With vdW-DF2, we obtain for ZrCl4 adsorbed on bare RuO2(110) (coverage 0.85 per nm², intact) (remark: partly dissociated, with a bond stretched by over 18%) a shortest bond from adsorbate Zr to surface O of 2.13 Å.